Calculated properties

Within DFT (r2SCAN), monoclinic SnSiO4 (space group C2, #5) (remark: doubtful: it includes the strain energy of another functional's geometry) is found to have a formation energy per atom of -2.24 eV per atom.

Within DFT (LDA), orthorhombic Mn2Ca3O7 (space group Cmc2_1, #36) (uniaxial strain ∥ [001]: +3%) is found to have a net spin moment of 0.50 Bohr magnetons per atom.